Computed values

Q: What does r²SCAN give for Ta3Nb4Ru (P4/mmm)?
A: The Fermi-level DOS including spin-orbit effects is 0.93 per eV per atom and the SOC-corrected cohesive energy is 6.88 eV atom⁻¹.

Task: estimate the r²SCAN result for SrAu4Sn12 (Im-3).
Answer: Fermi-level DOS including spin-orbit effects 0.36 per eV per atom

Task: estimate the r²SCAN result for HfIrSi (Pnma).
Answer: Fermi-level DOS including spin-orbit effects 0.57 per eV per atom and SOC-corrected cohesive energy 6.85 eV atom⁻¹

Task: estimate the r²SCAN result for Sc4IrZn2Al (R-3m).
Answer: Fermi-level DOS including spin-orbit effects 0.51 per eV per atom and SOC-corrected cohesive energy 4.26 eV atom⁻¹

Task: estimate the r²SCAN result for Sc4NiRu2Sn (R-3m).
Answer: Fermi-level DOS including spin-orbit effects 0.40 per eV per atom

Q: What does r²SCAN give for L12 Ag3Au (Pm-3m)?
A: The Fermi-level DOS including spin-orbit effects is 0.26 per eV per atom.

Task: estimate the r²SCAN result for Ba2NiIr3Sn4 (P-4m2).
Answer: Fermi-level DOS including spin-orbit effects 0.74 per eV per atom

Task: estimate the r²SCAN result for PdSn5As4 (I4/mmm).
Answer: Fermi-level DOS including spin-orbit effects 0.42 per eV per atom

Task: estimate the r²SCAN result for Pd3TlH (Pm-3m).
Answer: Fermi-level DOS including spin-orbit effects 0.09 per eV per atom

Task: estimate the r2SCAN+rVV10 result for Ba4IrAuBr2 (P2/m).
Answer: Fermi-level DOS including spin-orbit effects 0.70 per eV per atom

Q: What does r²SCAN give for Au5Zn3 (Cmmm)?
A: The Fermi-level DOS including spin-orbit effects is 0.25 per eV per atom.

Q: What does r²SCAN give for Y4GaSnN (Cmcm)?
A: The Fermi-level DOS including spin-orbit effects is 0.10 per eV per atom.